First-principles data

Ni2FeMn (P4mm) was studied in PET-OMat-S (machine-learned potential), where its average volume per atom equals 11.1 Å³/atom.
The (11-20) surface of PbSnGe2 (R3m) (d_slab = 4.5 Å) was studied in DFT (LDA), where its surface energy γ equals 0.70 J/m2.
Within PBE+D3(BJ), Ta substituting for Nb in NbMoS4 (Pmma) (1 in 4) is found to have a substitution energy E_sub of 0.00 eV.
A neutral Ge vacancy defect in rutile germanium oxide (24-atom supercell) was studied in DFT (PBE), where its total spin magnetic moment of the cell equals 3.94 Bohr magnetons and its maximum site-projected spin moment equals 0.507 Bohr magnetons.
A sheet of antimony(III) selenide was studied in PBE0@PBE, where its computed bandgap equals 1.53 eV.
A neutral F vacancy in rutile MgF2 (P42/mnm) (under -2.4% of biaxial strain in the (001) plane, 24-atom cell, Mg-rich) was studied in PBE+D3 (remark: doubtful: it includes the strain energy of another functional's geometry), where its ΔEf equals 1.89 eV.
Within DFT (PBEsol), a neutral N vacancy defect (next to 6 W) in W2VN3 (P-6m2) (24-atom supercell) is found to have an average outward breathing displacement of the defect's nearest neighbours of -0.027 Å and a largest atomic shift in the host crystal of 0.038 Å.
A neutral Si vacancy defect in SiGe2N4 (P21/m) (28-atom supercell) was studied in DFT (PBEsol) (remark: doubtful), where its maximum site-projected spin moment equals 0.344 Bohr magnetons.
Within HSE06@PBE, the (11-20) surface of ordered Mg0.5Zn0.5O (P3m1) (d_slab = 8.2 Å) is found to have an E_vac − E_CBM of 3.29 eV.
Within DFT (PBE), a (001) film of palladium (ca. 14 Å thick, outermost palladium exchanged for copper) is found to have a ⟨dNN⟩ of 2.680 Å, a thickness excluding van der Waals radii of 11.33 Å and a distance from a substituted site to the nearest host atom in the film of 2.599 Å.
A sheet of 3R-niobium disulphide (number of layers: 1) was studied in PBE+D3(BJ), where its ΔHf equals -1.08 eV per atom.
Within HSE06+D3(BJ), a neutral Al-on-As antisite in zinc-blende AlAs (F-43m) (32-atom cell) (remark: doubtful) is found to have a total spin magnetic moment of the cell of 0.250 Bohr magnetons and a maximum site-projected spin moment of 0.020 Bohr magnetons.
Within PBE+D3(BJ), a sheet of BiSbSeTe2 (C2/m) (thickness of 2 layers) is found to have a ⟨dNN⟩ of 2.990 Å, a thickness excluding van der Waals radii of 17.07 Å and an average interlayer spacing of 9.908 Å.
Ta3TiZn2Si2 (Fmm2) was studied in DFT (PBEsol), where its average volume per atom equals 15.1 Å³/atom.
The (10-10) surface of ordered HgS0.5Se0.5 (P63mc) (d_slab = 11.3 Å) was studied in Stillinger-Weber (force field), where its surface energy γ equals 0.50 J/m2.
The (001) surface of rock-salt caesium bromide (d_slab = 10.8 Å) was studied in DFT (PBEsol), where its ionization potential (IP) equals 5.68 eV. In the lab, CsBr (Pm-3m) shows an ionisation energy of 7.29 eV (photoelectric threshold).